First-principles data

QSGW gives rock-salt MgSe [Fm-3m] a calculated minimum direct band gap of 4.596 eV. Experiment gives MgSe (zinc blende, F-43m) a band gap of 4.05 eV (300 K).
evGW0@r2SCAN predicts that anti-Ruddlesden–Popper Ca4Bi2O has a calculated minimum direct band gap of 2.232 eV.